Calculated properties

near-interface oxygen vacancy in the Al2O3/In-terminated InP(001) stack, 0.1 Å into the amorphous Al2O3 from interface 1, the upper cation-terminated (001) face of InP against Al2O3, at a site bonded to 1 Al + 2 In, Fermi level at the VBM of InP, against O2 molecules
functional: HSE06
remark: one site in one model; includes a wider rearrangement of the stack; not checked against measurements
formation energy of the 0 charge state: 4.31 eV
formation energy of the -2 charge state: 8.26 eV

NH adsorbed on N-precovered (9.9 nm⁻²) Si-terminated CoSi2(111), 1.12 nm² surface supercell
functional: optB88-vdW//rev-vdW-DF2
remark: the same calculation in rev-vdW-DF2 missed its lab check on clean surfaces; the surface itself rearranges; the layer rearranges into a higher form than its reference, and a lower one may exist; may include a further rebuilding of the surface
E_form using NH3 gas and H2 gas as references: -0.53 eV
change in E_ads with respect to the pristine surface (positive = less strongly bound): -0.74 eV

near-interfacial O_i defect in an a-Al2O3/a-In3GaZn2O8 stack, 5.6 Å into amorphous Al2O3 from interface 1, bonded to 1 Al + 1 O at charge 0 and to 3 Al at charge -2, EF at the VBM of amorphous In3GaZn2O8, relative to O2 molecules
functional: HSE06
remark: one site in one model; not checked against measurements
formation energy of the 0 charge state: 1.06 eV
formation energy of the -2 charge state: 5.16 eV

hfac adsorbed on Ir(100), hfac: hexafluoroacetylacetonate
functional: rev-vdW-DF2
remark: this method missed its lab check
reaction energy of formation from gaseous H2O, CH4, HF and H2: 7.82 eV

substitutional Cl on the O site in amorphous Ga-Zn-O (Ga:Zn = 2:1), mean over sites, EF = Ec, versus ½Cl2 and ½O2
functional: DD-PBE0
remark: a learned potential made the glass; not checked against measurements
energy required to form the defect in charge state +1: 3.11 eV

HfH(cyclo[CCHCHCHCH])(NH)Cl adsorbed on Hf/N-terminated HfN(100)
functional: optB88-vdW//rev-vdW-DF2
remark: the same calculation in rev-vdW-DF2 missed its lab check
E_f [Hf(s)/CH4(g)/HCl(g)/NH3(g)/H2(g) references]: -0.96 eV

an O vacancy near the interface of amorphous Al2O3 on SnO(001), 7.6 Å into the SnO from interface 2, at a site bonded to 4 Sn, Fermi level at the VBM of SnO, against O2 molecules
functional: r²SCAN+rVV10
remark: one site in one model; not converged with the cell's size; not checked against measurements
formation energy of the +2 charge state: 4.99 eV

O vacancy in the vicinity of the a-HfO2/a-La2O3 interface, site with 3 Hf and 1 La neighbors in amorphous HfO2, 0.4 Å away from interface 2, electron chemical potential at the a-La2O3 VBM, with respect to O2 molecules
functional: HISS
remark: one site in one model; not converged with the cell's size; a lower structure may be missing; not checked against measurements
formation energy of the +2 charge state: -1.60 eV